First-principles data

Within r2SCAN+rVV10, alpha-tin(110) surface (11.7-Å-thick slab passivated with hydrogen) is found to have an electron affinity of 4.28 eV.
orthorhombic Ba2CdAs2(100) surface (No. 36) (t_film = 9.1 Å) was studied in WC, where its electron affinity equals 2.90 eV.
Within r2SCAN+D3(BJ), a sheet of 1T-HfS2 (P-3m1) (1 layer) is found to have an electron affinity of 5.04 eV.
monoclinic GaAl2N2As(100) surface (No. 4) (t_film = 5.2 Å) was studied in PBE+D3(BJ), where its electron affinity equals 3.92 eV.